{"compound": "NiRh2", "space_group": "I4/mmm", "method": "DFT-PBEsol", "remark": "without LO-TO splitting", "ω_max(Γ) [cm⁻¹]": 260}
{"compound": "Li2ScO2F", "space_group": "P-3m1", "method": "PET-OMAD-S (machine-learned potential)", "remark": "without LO-TO splitting", "ω_max(Γ) [cm⁻¹]": 599}
{"compound": "Ag2ScInS4", "space_group": "I-4", "system": "under +1.2% shear between [001] and [100]", "method": "DFT-PBEsol", "remark": "without LO-TO splitting", "ω_max(Γ) [cm⁻¹]": 348}
{"compound": "In5P4Sb", "space_group": "I-4m2", "system": "-3% biaxial strain in the (001) plane", "method": "PET-OMAD-S (machine-learned potential)", "remark": "without LO-TO splitting", "ω_max(Γ) [cm⁻¹]": 332}
{"compound": "ordered Mg0.5Hg0.5SiP2", "space_group": "I-4", "method": "PET-OMAD-S (machine-learned potential)", "remark": "without LO-TO splitting", "ω_max(Γ) [cm⁻¹]": 474}
{"compound": "GdScO2", "space_group": "R-3m", "method": "SevenNet-l3i5 (machine-learned potential)", "remark": "without LO-TO splitting", "ω_max(Γ) [cm⁻¹]": 585}
{"compound": "Nb6NiPt", "space_group": "Pm-3", "method": "PET-OMat-S (machine-learned potential)", "remark": "without LO-TO splitting", "ω_max(Γ) [cm⁻¹]": 292}
{"compound": "MgLaCuP2", "space_group": "P3m1", "method": "DFT-r2SCAN", "remark": "without LO-TO splitting", "ω_max(Γ) [cm⁻¹]": 376}
{"compound": "TiNbO4", "space_group": "I-4m2", "method": "DFT-PBEsol", "remark": "without LO-TO splitting", "ω_max(Γ) [cm⁻¹]": 602}
{"compound": "PtPdS4", "space_group": "P21/c", "system": "at the lattice parameters of PtPdSe4", "method": "rVV10", "remark": "without LO-TO splitting", "ω_max(Γ) [cm⁻¹]": 360}
{"compound": "ordered Cd0.5Mg0.5Se0.25Te0.75", "space_group": "Pmm2", "method": "DFT-r2SCAN", "remark": "without LO-TO splitting", "ω_max(Γ) [cm⁻¹]": 273}
{"compound": "Ti3WPd2", "space_group": "Cmmm", "system": "at 3 GPa", "method": "DFT-r2SCAN", "remark": "without LO-TO splitting", "ω_max(Γ) [cm⁻¹]": 268}